First-principles data

Rb2KScF6 (R3)
functional: DFT-HSE06
calculated band gap Eg: 8.53 eV

CsAuO2 (C2/c)
functional: DFT-HSE06
calculated band gap Eg: 3.38 eV

orthorhombic barium iridium platinum boride (Ba2Ir2Pt2B) (No. 44)
functional: DFT-r2SCAN
calculated band gap Eg: 0.00 eV

orthorhombic cesium copper zinc selenide (CsCuZn2Se3) (No. 17)
functional: DFT-HSE06
calculated band gap Eg: 2.71 eV